First-principles data

Q: What does RPBE give for Sb grain-boundary diffusion in fcc Rh along the Σ5 (310)[001] symmetric tilt boundary (remark: the same calculation in r2SCAN missed its lab check)?
A: The relative stability of substitutional Sb (energy above the lowest-energy Sb state there) is 0.00 eV, the ΔE(Sb_Rh–V_Rh) vs. the lowest-energy Sb configuration there is 0.71 eV and the ΔE of the Sb interstitial or interstitialcy vs. the most stable Sb configuration there is 1.00 eV.